First-principles data

| compound | space group | case | method | remark | valence band maximum below the vacuum level [eV] |
|---|---|---|---|---|---|
| trigonal Mg$_{2}$Ga$_{2}$S$_{2}$Se$_{3}$ | P$\bar{3}$m1, trigonal | isolated sheet, 2 layers | rVV10 | - | 4.98 |
| Ga$_{4}$AlN$_{2}$P$_{3}$ | - | thin (11$\bar{2}$0)-oriented layer, about 7 Å thick (on the ordered crystal's own axes), with Sb for the outermost P | TM | - | 5.10 |
| orthorhombic Ca$_{2}$CdO$_{3}$ | Immm, orthorhombic | (001) slab, 10.0 Å film | r²SCAN+D3(BJ) | - | 3.50 |
| rhombohedral Cs$_{5}$AuAs$_{2}$ | R$\bar{3}$m, rhombohedral | (11$\bar{2}$0) slab, 15.3 Å film | DFT (PBEsol) | - | 1.97 |
| orthorhombic K$_{2}$TlBr$_{3}$ | Immm, orthorhombic | (010) slab, 16.3 Å film | hybrid DFT (HSE06) | - | 6.13 |
| tetragonal Na$_{4}$SnSe$_{4}$ | P$\bar{4}$2$_{1}$c, tetragonal | (001) slab, 10.9 Å film | hybrid DFT (HSE06) | - | 6.30 |
| monoclinic Cs$_{3}$BP$_{2}$ | C2/c, monoclinic | (110) slab, 13.2 Å film | DFT (PBEsol) | - | 2.53 |
| CdZn2STe2 | P3m1 | (11-20) surface, 4.2 Å film | DFT (PBEsol) | - | 5.55 |
| MgSbSe2I | C2/m | (010) surface, 6.1 Å film | hybrid DFT (HSE06) | - | 5.57 |
| monoclinic Ba$_{2}$MgAl$_{2}$As$_{4}$ | C2/m, monoclinic | (010) slab, 8.1 Å film | r²SCAN+rVV10 | - | 3.44 |
| orthorhombic CsPSSe$_{2}$ | Immm, orthorhombic | (110) slab, 5.7 Å film | DFT (PBEsol) | - | 4.99 |
| monoclinic CdSbSe$_{2}$I | C2/m, monoclinic | (110) slab, 7.9 Å film | DFT (r2SCAN) | - | 6.25 |
| rhombohedral SrBiO$_{3}$ | R$\bar{3}$, rhombohedral | (11$\bar{2}$0) slab, 12.2 Å film | DFT (r2SCAN) | - | 5.22 |
| monoclinic LiCrBr$_{4}$ | P2/m, monoclinic | isolated sheet, 3 layers | DFT (r2SCAN) | - | 6.71 |
| silicon | - | (311) slab, 16.4 Å film, hydrogen-capped | DFT (r2SCAN) | - | 4.92 |
| monoclinic VPt$_{3}$S$_{3}$Se$_{5}$ | Cm, monoclinic | isolated sheet, 1 layer | HSE06+D3(BJ) | doubtful: this k-mesh is coarse for a metal | 5.78 |